Computed values

With PBEsol, we obtain for the (11-20) surface plane of hexagonal CaPtAs (P-6m2, hexagonal) (slab thickness = 6.3 Å) a density of states within about 0.2 eV of the Fermi level of 0.371 states/eV per atom.

Calculations on Fe$_{\mathrm{W}}$ in tetragonal ordered W$_{0.5}$Mo$_{0.5}$Ni (P4/mmm, tetragonal) (1 out of 8) with r2SCAN yield a lattice constant a of 3.706 Å, a lattice constant c of 3.756 Å, a mean distance from the doped site to its 12 nearest neighbours of 2.614 Å and a change in volume per atom of -0.738 %.

With LDA, we obtain for the (100) surface of Ni2ZrGe2 (P4/nmm) (3.8 Å film) a work function of 4.72 eV.

Calculations on the (100) surface plane of tetragonal Pb$_{4}$SnTe$_{5}$ (I4/mmm, tetragonal) (slab thickness = 9.1 Å) with HSE06 yield a theoretical band gap of 1.10 eV. In the lab, Pb0.8Sn0.2Te (alloy, Fm-3m) shows a band gap of 0.21 eV (300 K, p-type, near-surface region, from extrapolation of capacitance curve, electrolyte capacitance-voltage).